{"formula": "Y6C2Se2S", "sg": "No. 12", "xc": "r²SCAN", "absorptive part of the interband relative permittivity at 0.5 eV": 20, "absorptive part of the interband relative permittivity at 0.75 eV": 18, "absorptive part of the interband relative permittivity at 1 eV": 10, "absorptive part of the interband relative permittivity at 1.25 eV": 6.8, "absorptive part of the interband relative permittivity at 1.5 eV": 6.2, "absorptive part of the interband relative permittivity at 2 eV": 6.0}
{"formula": "SrOsO4", "sg": "Pbcm", "xc": "r²SCAN", "theoretical band gap [eV]": 0.00}
{"formula": "HfCu12", "sg": "I4/mmm", "xc": "r²SCAN", "position of the reflectivity dip [nm]": 520, "minimum reflectance of the dip [%]": 59}
{"formula": "AgSeF6", "sg": "Fm-3m", "xc": "r²SCAN", "reflectance at a wavelength of 450 nm [%]": 0.0, "reflectance at a wavelength of 550 nm [%]": 41, "reflectance at a wavelength of 633 nm [%]": 82, "reflectance at a wavelength of 650 nm [%]": 74}
{"formula": "BeSnAsP", "sg": "No. 24", "xc": "r²SCAN", "V_zz at the As nucleus [×10²¹ V/m²]": -20.1, "EFG asymmetry (As)": 0.43, "unsigned quadrupole coupling constant (QCC) of As [MHz]": 151, "position of the highest-frequency peak in the arsenic NQR spectrum [MHz]": 78.0, "V_zz at the P nucleus [×10²¹ V/m²]": -8.06, "EFG asymmetry (P)": 0.49}
{"formula": "Au5Si2Bi2", "sg": "P-1", "xc": "r²SCAN", "DOS(E_F) (with SOC) [per eV per atom]": 0.30}
{"formula": "thallium calcium neptunium sulfide (Tl2CaNpS4)", "sg": "No. 10", "xc": "r2SCAN+rVV10 shifted to the HSE06 gap", "refractive index in the long-wavelength limit": 2.56, "electronic part of the relative permittivity (ε_el)": 6.57, "RI at 589 nm": 2.83, "birefringence Δn at long wavelengths": 0.141, "birefringence at 589 nm": 0.184, "energy at which direct absorption first reaches 1 per micrometre [eV]": 2.21}
{"formula": "Sc2MgIn5", "sg": "Pbam", "xc": "r²SCAN", "real part of the relative permittivity at 633 nm": -15, "imaginary dielectric function ε_2(633 nm)": 34}
{"formula": "GdNpCl6", "sg": "C2", "xc": "r2SCAN+rVV10", "mean atoms-in-molecules (AIM) basin volume for Gd [Å³]": 16.2, "mean atoms-in-molecules (AIM) basin volume for Np [Å³]": 21.0, "mean atoms-in-molecules (AIM) basin volume for Cl [Å³]": 34.3}
{"formula": "silver iridium bromide (Ag6IrBr12)", "sg": "No. 148", "xc": "r2SCAN+rVV10", "DOS(E_F) (with SOC) [per eV per atom]": 0.49}
{"formula": "protactinium titanium oxide (PaTiO4)", "sg": "No. 13", "xc": "HSE", "largest magnitude of the magnetisation integrated over one Ti-centred atomic sphere [μB]": 0.59}
{"formula": "Ba2(O2)F6", "sg": "No. 2", "xc": "r²SCAN", "hydrostatic pressure coefficient of the energy gap [meV/GPa]": 53.2, "theoretical change in band gap per unit volumetric strain [eV]": -1.80, "theoretical direct band gap deformation potential ∂E_g,dir/∂ln V [eV]": -1.80, "normalized volume derivative of the magnetic moment, (V/M)(dM/dV)": 0.35, "bulk modulus −V(∂P/∂V) [GPa]": 33.9}
{"formula": "barium holmium iron oxide (BaHoFe2O5)", "sg": "No. 51", "xc": "r2SCAN+U", "a-axis hole effective mass [m₀]": 3.1, "c-axis hole effective mass [m₀]": 35}
{"formula": "tin sulfide (SnS)", "sg": "No. 38", "xc": "r2SCAN+rVV10", "closest Sn–S contact distance [Å]": 2.59}
{"formula": "intermetallic CaPd2Ga2", "sg": "No. 139", "xc": "r²SCAN", "T_vis of a 10 nm film [%]": 39, "hyperbolic spectral bandwidth Δ(ħω) [eV]": 0.00, "mean ε2 over 800–2500 nm (interband only, no Drude term)": 40}
{"formula": "intermetallic NaMg4Bi3", "sg": "No. 166", "xc": "r2SCAN+rVV10", "closest Mg–Bi contact distance [Å]": 2.82, "closest Na–Bi contact distance [Å]": 3.34}